Computed values

With rev-vdW-DF2, we obtain for an ordered monolayer of the alcohol C8H18O (R-OH → RO* + H*, R = octyl, H* on a surface anion) on bare tetragonal SrTiO3(001), TiO2-ended (molecular coverage 4.95 nm⁻², 3 per periodic cell) (remark: not checked against measurements) a reaction energy per molecule relative to the uncoated surface and gas-phase molecules (negative = favorable) of -1.87 eV and a monolayer formation energy per unit area from the uncoated surface and the gas (negative if favourable) of -9.3 eV/nm².